Simulation summary

Pt₄Cr₂Si (space group I4/mmm) by r²SCAN -> formation energy per atom -0.5 eV/atom
GaSi₃ (space group P3) by r²SCAN -> formation energy per atom 0.0 eV/atom
FeCu₂F₆ (space group P1̄) by r²SCAN+U -> formation energy per atom -2.0 eV/atom
HfGaO₃ (space group P2₁/c), no spin by r²SCAN -> formation energy per atom -3.0 eV/atom
GaHfSbO6 (space group Pc) by r²SCAN+rVV10 -> formation energy per atom -2.5 eV/atom
PtO₂ (space group Pbcn), no spin by r²SCAN -> formation energy per atom -0.6 eV/atom [lab value: PtO2 (phase not stated): formation enthalpy = -133.3 kJ/mol, or -0.4605 eV/atom]
Ho₂S₃O₁₂ (space group C2) by r²SCAN+rVV10 -> formation energy per atom -2.3 eV/atom
Sr11Ru10O33 (space group P-1) by r²SCAN -> formation energy per atom -2.0 eV/atom
Nb₃Te₄ (space group P6₃/m) by r²SCAN+rVV10 -> formation energy per atom -0.6 eV/atom
MoPNSe3 (space group C2/m) by r²SCAN+rVV10 -> formation energy per atom -0.4 eV/atom
Mn₃CoLiO₈ (space group P2₁3) by r²SCAN+U -> formation energy per atom -1.8 eV/atom
Ag₂SrS₂ (space group I4₁/amd) by r²SCAN -> formation energy per atom -1.1 eV/atom
ilmenite SnTiO₃ by r²SCAN+rVV10 -> formation energy per atom -2.6 eV/atom
Co₂BaO₄ (space group Cmc2₁) by r²SCAN -> formation energy per atom -1.8 eV/atom
RuSbTe4 (space group P21/c) by r²SCAN+rVV10 -> formation energy per atom -0.1 eV/atom
Y₂Ge (space group Cmcm) by r²SCAN -> formation energy per atom -0.8 eV/atom
HfZr2N4 (space group Pnma) by r²SCAN -> formation energy per atom -1.8 eV/atom
TaCrScO₇ (space group P1) by r²SCAN+rVV10 -> formation energy per atom -2.7 eV/atom
Zn3InAlN4 (space group Pca21) by r²SCAN -> formation energy per atom -0.4 eV/atom
Ru₂YO₆ (space group P3̄1m) by r²SCAN -> formation energy per atom -1.9 eV/atom
TiSrF₆ (space group P4₂/mcm) by r²SCAN -> formation energy per atom -3.9 eV/atom
BaFe₂O₃(OH)₂·9H₂O (space group P1̄) by HSE06+D3 -> formation energy per atom -1.3 eV/atom
TaTi₂C₂ (space group P3̄m1) by PBEsol -> formation energy per atom -0.8 eV/atom
CrZn₂S₄ (space group Cm) by r²SCAN+rVV10 -> formation energy per atom -0.9 eV/atom